DFT results

Calculations on a neutral Al vacancy in CaAu2GaAl (P4/nmm) (30-atom cell, from the pure elements) with HSE06 (remark: doubtful: it includes the strain energy of another functional's geometry) yield a formation enthalpy of 1.71 eV.

With r2SCAN+D3(BJ)-ATM, we obtain for neutral antisite niobium on the rhodium sublattice (Nb_{Rh}) (site 1 of 4) in Nb3Rh7 (P-1, no. 2) (in the niobium-rich limit, using a cell of 30 atoms) (remark: doubtful: it includes the strain energy of another functional's geometry) a formation enthalpy of 0.29 eV.

Calculations on a neutral missing germanium atom (v_{Ge}) (site 2 of 7) in Sn2Ge7C3 (Cm, no. 8) (vs. pure elements, 48 atoms/cell) with MACE-MPA-0 (machine-learned potential) yield a formation enthalpy of 1.03 eV.

With r²SCAN, we obtain for a neutral H interstitial in SnSiO4 (Cmmm) (24-atom cell, from the pure elements) a formation enthalpy of 2.37 eV.

Calculations on a neutral missing copper atom (v_{Cu}) in HfAuCu4 (F-43m, no. 216) (vs. pure elements, 24 atoms/cell) with optB86b-vdW (remark: doubtful: it includes the strain energy of another functional's geometry) yield a formation enthalpy of 0.90 eV.

With PET-OMat-S (machine-learned potential), we obtain for a neutral Ga-on-As antisite (site 4 of 4) in Ga3AlAs4 (P21) (64-atom cell, from the pure elements) a formation enthalpy of 1.25 eV.

With PET-MAD-S 1.6 (machine-learned potential), we obtain for neutral antisite iridium on the titanium sublattice (Ir_{Ti}) in TiTaIr2 (P4/mmm, no. 123) (vs. pure elements, 32 atoms/cell) a formation enthalpy of 0.27 eV.

Calculations on a neutral native titanium interstitial (Ti_{i}) in HfTi5AlC3 (R3m, no. 160) (vs. pure elements, 40 atoms/cell) with SevenNet-0 (machine-learned potential) yield a formation enthalpy of 2.27 eV.

With r2SCAN+rVV10, we obtain for neutral interstitial carbon (C_{i}) in WNi2 (P6/mmm, no. 191) (in the nickel-rich limit, using a cell of 36 atoms) a formation enthalpy of 0.39 eV.

Calculations on a neutral native sodium interstitial (Na_{i}) in NaInSb (P1, no. 1) (vs. pure elements, 36 atoms/cell) with r2SCAN+rVV10+SOC (remark: doubtful: it includes the strain energy of another functional's geometry) yield a formation enthalpy of -0.51 eV.

Calculations on a neutral missing phosphorus atom (v_{P}) in Zr4GaPN2 (P-6m2, no. 187) (vs. pure elements, 32 atoms/cell) with GGA-PBEsol yield a formation enthalpy of 3.18 eV.

Calculations on a neutral missing ruthenium atom (v_{Ru}) in filled skutterudite ThRu4P12 (vs. pure elements, 34 atoms/cell) with r²SCAN yield a formation enthalpy of 6.03 eV.